Simulation summary

compound & space group & case & theory & remark & result \\
\hline
Zr$_{2}$TiGa$_{2}$ intermetallic & P4/mbm & (101) slab, 6.6 Å film & DFT-PBEsol & - & average nearest-neighbor distance 2.671 Å; distance between the top and bottom atomic planes of the slab 5.314 Å; min. internuclear distance 2.507 Å \\
Zr$_{6}$AuAg intermetallic & I4/mmm & (100) slab, 11.2 Å film & DFT-r2SCAN & - & average nearest-neighbor distance 2.965 Å; distance between the top and bottom atomic planes of the slab 9.070 Å; min. internuclear distance 2.870 Å \\
InAl$_{2}$N$_{3}$ (indium aluminum nitride) & Cc & (010) slab, 4.9 Å film & DFT-HSE06 & - & average nearest-neighbor distance 1.859 Å; distance between the top and bottom atomic planes of the slab 3.122 Å; min. internuclear distance 1.782 Å \\
Ba$_{2}$V$_{2}$O$_{7}$ (barium vanadium oxide) & C2/m & (110) slab, 12.3 Å film & DFT-HSE06 & - & average nearest-neighbor distance 1.850 Å; distance between the top and bottom atomic planes of the slab 10.21 Å; min. internuclear distance 1.660 Å \\
ZrTiMo$_{2}$C$_{4}$ (zirconium titanium molybdenum carbide) & C2/m & (010) slab, 7.7 Å film & DFT-PBEsol & - & average nearest-neighbor distance 2.075 Å; distance between the top and bottom atomic planes of the slab 6.243 Å; min. internuclear distance 1.972 Å \\
La$_{3}$Ti$_{2}$N$_{6}$ (lanthanum titanium nitride) & - & thin (101)-oriented layer, about 8 Å thick (on the ordered crystal's own axes), with Zr for the outermost Ti & DFT-PBEsol & - & average nearest-neighbor distance 2.125 Å; vertical distance between the top and bottom atoms 7.598 Å; substituent–host NN distance in the slab 2.055 Å \\
LaAuN (lanthanum gold nitride) & P4/nmm & (100) slab, 7.3 Å film & DFT-r2SCAN & - & average nearest-neighbor distance 2.303 Å; distance between the top and bottom atomic planes of the slab 5.292 Å; min. internuclear distance 2.199 Å \\
double perovskite CuIrO$_{6}$Sr$_{2}$ & - & (100) slab, 5.3 Å film & DFT-r2SCAN & not the ground state & average nearest-neighbor distance 1.951 Å; distance between the top and bottom atomic planes of the slab 5.396 Å; min. internuclear distance 1.748 Å \\